PdSi$_2$Zr$_2$ [C2/m] / PBEsol+DMFT / largest screened d-shell local moment in the paramagnetic phase: 0.014 μB / instantaneous d-shell moment (maximum over sites): 0.780 μB / mass enhancement m*/m: 1.004
Mo$_2$Nb$_3$Ti$_2$ [R-3m] / PET-OMat-S (machine-learned potential) / E$_f$: -0.1 eV/atom
Co$_3$MnPt$_2$ [C2/m], +1.5% strain applied along the [010] axis / PBEsol / DOS near E$_F$ (about ±0.2 eV): 1.546 states/eV per atom / spin polarization near the Fermi level: -25.65 % / largest local magnetic moment (spin contribution): 2.924 μB / E$_{strained}$ − E$_{unstrained}$: 1.323 meV per atom / axial stress under uniaxial loading (tensile positive): 2.282 GPa
C$_2$InV$_5$ [Immm] / HSEsol / DOS near E$_F$ (about ±0.2 eV): 0.345 states/eV per atom
FeNiS [P-3m1] / rev-vdW-DF2 / DOS near E$_F$ (about ±0.2 eV): 0.808 states/eV per atom
Sc2CoCrO6 [R-3] / SevenNet-l3i5 (machine-learned potential) / c$_{44}$: 52.89 GPa / Poisson's ratio ν$_H$ in the Hill approximation: 0.288 / longitudinal sound velocity v$_l$ (polycrystalline): 6.582 km s⁻¹ / transverse sound velocity v$_t$ of the polycrystalline aggregate: 3.593 km s⁻¹ / Debye temperature Θ$_D$ from the average sound velocity: 542.7 K
Co$_3$NbNi$_3$Ta [Amm2] / PBEsol+SOC / DOS near E$_F$ (about ±0.2 eV): 0.734 states/eV per atom / largest local magnetic moment (spin contribution): 0.250 μB / highest atom-resolved orbital moment m$_L$ in absolute value: 0.010 μB
Mn3Ge [Pm-3m], -1.5% uniaxial strain along [001] / PBEsol / volume per atom: 12 Å^3/atom